DFT results

Within RPBE, boundary diffusion of the substitutional-W/Ni-site-vacancy pair along the Σ3 (111) symmetric tilt boundary with [11̄0] tilt axis in CsCl-type NiAl (remark: not checked against measurements) is found to have a segregation energy of the defect from the NiAl lattice interior (negative = trapped at the boundary) of -0.49 eV.